DFT results

formula  space group  case  method  remark  result
VRuAg2  P4/nmm  (1 0 1) surface plane, 8.6 Å film  rev-vdW-DF2  -  DOS within ~0.2 eV of EF 0.499 states/eV per atom
Hg2SiS4  I-42m  -  rMS-RPBEl  doubtful: it includes the strain energy of another functional's geometry  formation energy from the elements -0.3 eV/atom
BaAl2Te4  P4/nbm  (101) surface, 13.1 Å film  N12  doubtful: it includes the strain energy of another functional's geometry  specific surface energy 0.4 J/m2
SrNi2F6  P-31m  Pt dopant on a Ni site, 1 in 6  r2SCAN  -  lattice parameter along the a axis 5.346 Å; lattice parameter c 5.168 Å; doped-site bond distance d_avg, averaged over the 6 nearest neighbours 2.214 Å; relative change in volume per atom 2.842 %
RhCo2Ni2Al5  P4/mmm  -  r2SCAN  -  DOS within ~0.2 eV of EF 0.299 states/eV per atom; spin polarisation in the vicinity of the Fermi level 15.02 %; largest single-site spin moment (m_max) 0.718 μB
Sr2PdGa10  I4/mmm  (1 0 1) surface plane, 12.9 Å film  PBEsol  -  specific surface energy 0.9 J/m2
Sc4AuZnGa2  R-3m  Cu dopant on a Zn site, 1 in 4  HSE06  doubtful  energy of substitution 0.1 eV
Hf2Zr5TaON7  P1  far pair  r2SCAN  -  lattice parameter along the a axis 6.274 Å; cell length b 6.332 Å; lattice parameter c 9.974 Å; closest separation of the O atom pair 4.176 Å
RhPt3Pd3  R-3  (10-11) surface plane, 11.4 Å film  r2SCAN+SOC  -  work function Φ 5.3 eV
TiBr2  C2/m  2D sheet, 2 layers  HSE06+D3  -  calculated Eg 0.7 eV
Sc3HfZn4  P4/mmm  neutral Sc vacancy (site 1 of 2), 32-atom cell, from the pure elements  r2SCAN  -  E_form 2.3 eV
Mn3Fe  I4/mmm  (1 0 0) surface plane, 3.5 Å film  PET-OMat-S (machine-learned potential)  -  specific surface energy 2.6 J/m2
Sr4InAu3N4  I4mm  -  HSE06  doubtful: it includes the strain energy of another functional's geometry  formation energy referenced to the P4/nmm phases of SrInN and SrAuN -2.990 meV atom⁻¹
NbW2ReSe8  Imm2  -  r2SCAN+D3(BJ)  -  lattice parameter along the a axis 3.312 Å; cell length b 26.15 Å; lattice parameter c 5.733 Å
V3Co7  C2/m  -  optPBE-vdW  -  DOS within ~0.4 eV of EF 1.024 states/eV per atom
Ag8In  I4/mmm  -  HSEsol  -  calculated Eg 0.0 eV
Zr2N  I41/amd  As dopant on a N site, 1 in 10  PBEsol  -  energy of substitution 4.1 eV
ordered Ga0.4Al0.6  R-3m  (10-11) surface plane, 5.0 Å film  HSE06  -  calculated Eg 0.0 eV
MgZr3N  Pmmm  -  r2SCAN  -  DOS within ~0.4 eV of EF 0.569 states/eV per atom
Li4OBr2  I4/mmm  (1 0 0) surface plane, 9.7 Å film  rMS-RPBEl  doubtful: it includes the strain energy of another functional's geometry  specific surface energy 0.3 J/m2
Ti2NbIn  Fm-3m  Zr substituting for Ti, 1 in 16  SevenNet-0 (machine-learned potential)  -  energy of substitution 0.2 eV
MgMnVP2O8F2  P-1  neutral O vacancy (site 3 of 4), 30-atom cell  r2SCAN  -  net μ_spin per cell 12 μB; largest single-site spin moment (m_max) 3.996 μB
Mg3Pd5AuZn3  Imm2  -  r2SCAN  doubtful: the cell and its end members may not have kept one structure  formation energy referenced to the I4/mmm phases of MgPd2Zn and MgAu2Zn 4.188 meV atom⁻¹
Co4NiAl5  P4/mmm  (1 1 0) surface plane, 6.0 Å film  r2SCAN  -  specific surface energy 2.3 J/m2
LaYO3  P-6m2  Sr dopant on a La site, 1 in 6  HSE06  -  calculated largest energy gap near the Fermi level 3.316 eV; calculated energy of the lowest unoccupied state relative to the highest occupied state 0.000 eV
NaPoSe2  I41/amd  -  r2SCAN+D3(BJ)+SOC  -  DOS within ~0.2 eV of EF 0.240 states/eV per atom
FePtPdNi  I-4m2  (1 0 0) surface plane, 7.6 Å film  HSE06  -  calculated Eg 0.0 eV
CaPdPtGe2  I-4m2  (1 0 0) surface plane, 4.3 Å film  optB88-vdW  -  work function Φ 4.1 eV
Y2CF2  P-3m1  (11-20) surface plane, 7.3 Å film  HSE06  -  calculated lowest direct bandgap 1.890 eV
MgCN2  Pnma  (0 1 0) surface plane, 6.5 Å film  r2SCAN  -  calculated lowest direct bandgap 4.423 eV
Y3Pt2Zn9  C2/m  neutral Y vacancy (next to 2 Pt and 14 Zn), 28-atom cell, from the pure elements  vdW-DF  doubtful: it includes the strain energy of another functional's geometry  E_form 3.1 eV
Ru2NiCu5  P3m1  (11-20) surface, 5.1 Å film  PBEsol  -  mean nearest-neighbour (NN) spacing 2.433 Å; slab thickness between the outermost nuclei 3.633 Å; shortest interatomic contact 2.403 Å